Simulation summary

AuSbTe(100) surface (C2/m, No. 12) / learned potential, on a structure that it relaxed and DFT didn't / hydrogen adsorption energy predicted by a machine-learning interatomic potential on a structure optimised by the potential rather than by DFT: 0.34 eV
Gd2Pt (Pnma, No. 62) / r2SCAN / bulk modulus B: 70 GPa
trirutile MgTa2O6 / the study of doping limits (r2SCAN, against HSE06's band edges) / n-type doping limit (E_CBM − EF): 0.18 eV / lowest Fermi level attainable by p-type doping, referenced to the VBM: 1.76 eV
Ti2PtAl3 (Cmmm), (151) surface / r2SCAN / specific surface energy: 1.92 J/m2
TiTc2Sb (Fm-3m) / r2SCAN+rVV10 / mean atomic volume: 15.5 Å^3/atom
LaGe2 (P6/mmm), no spin / r2SCAN / mean atomic volume: 24.2 Å^3/atom
Cs2HfSe3(221) surface (Cmcm, No. 63) / r2SCAN+rVV10 / specific surface energy: 0.36 J/m2
Cu3PSe2S2(110) surface (Pmn21, No. 31) / r2SCAN / ionisation energy: 4.94 eV
BaSr2O3 (P-3m1, No. 164) / r2SCAN / total magnetic moment per atom: 0.00 μB/atom
Ag2HgGeTe2S2(110) surface (C2, No. 5) / r2SCAN (remark: perhaps lowered by a distortion) / specific surface energy: 0.27 J/m2
Ca2ZrO4 (Pbam, No. 55), interstitial sodium (Na_i) / r2SCAN, against HSE06's band edges / EC − ED: 0.67 eV / ionisation energy of the defect's deepest level with respect to the closer band edge: 0.67 eV
Ti2Pd9Pb (P4/mmm, No. 123) / r2SCAN / mean atomic volume: 15.4 Å^3/atom
TiNbAs (Pnma, No. 62) / r2SCAN / density ρ: 7.37 g cm⁻³ / signed distance to the hull of all other phases (positive above): -22 meV per atom / cohesive energy of the solid: 5.48 eV per atom / DOS(EF): 0.35 per eV per atom
SrMgO2 (Pnma) / HSE06 / mean atomic volume: 13.8 Å^3/atom
Fe3Pb2 (R-3m), (0001) surface / r2SCAN / specific surface energy: 0.60 J/m2
Pt7SnSb2 (I4/mmm, No. 139) / r2SCAN / density ρ: 15.83 g cm⁻³ / signed distance to the hull of all other phases (positive above): 15 meV per atom / cohesive energy of the solid: 5.13 eV per atom / DOS(EF): 0.21 per eV per atom